{"formula": "Nb3VAu4", "sg": "I4/mmm, tetragonal", "xc": "PBEsol+SOC", "remark": "doubtful: it includes the strain energy of another functional's geometry", "formation energy referenced to the P4/mmm phases of NbAu and VAu [meV atom⁻¹]": 19.56}